DFT results

Q: What does hybrid DFT (HSE06) give for a Ru2RhCo3(11-20) slab (space group P3m1, No. 156) (film thickness 7.9 Å)?
A: The near-Fermi-level density of states (DOS, window half-width ≈ 0.2 eV) is 0.446 states/eV per atom, the spin polarization near the Fermi level is -2.43 % and the largest local spin magnetic moment μ_spin is 2.198 Bohr magnetons.